First-principles data

DFT-r2SCAN run on rhombohedral BaSrSbCl (R3m, No. 160) finished: mean electron mass = 0.44 m_e
DFT-HSE06 run on tetragonal Ti2NbAu (P4/mmm, No. 123) finished: density of states within about 0.2 eV of the Fermi level = 0.765 states/eV per atom, mean Fermi velocity = 4.287 10⁵ m/s
SevenNet-0 (machine-learned potential) run on hexagonal Mn3Ge (P63/mmc, No. 194) finished: volume = 12 Å³/atom
DFT-HSE06 run on Mg5HgO6 (C2/m) finished: bulk modulus = 158 GPa
optB88-vdW run on tetragonal FePb2 (P42/mnm, No. 136) (remark: not the ground state) finished: net moment = 0.6 μB/atom
r2SCAN+SOC run on orthorhombic V5Sn (Cmmm, No. 65) finished: calculated band gap = 0.0 eV
DFT-PBEsol run on In3AlN3As (Cm) finished: volume = 17 Å³/atom
DFT-PBEsol run on tetragonal Ti3Fe2Ga (P4/mmm, No. 123) finished: energy of formation = -0.4 eV/atom
HISS+SOC run on tetragonal K2SrSnTe4 (I-42m, No. 121), +1.5% uniaxial strain along [100] finished: calculated smallest direct gap = 1.920 eV
DFT (LDA) run on trigonal Mo4SSe7 (P3m1, No. 156) (remark: doubtful: it includes the strain energy of another functional's geometry) finished: energy of formation = -0.5 eV/atom
r2SCAN+rVV10 run on D022 zirconium trialuminide finished: density of states within about 0.2 eV of the Fermi level = 0.319 states/eV per atom, mean Fermi velocity = 6.408 10⁵ m/s
DFT-PBEsol run on Mg6Pd2Ga (P-3m1) finished: density of states within about 0.2 eV of the Fermi level = 0.290 states/eV per atom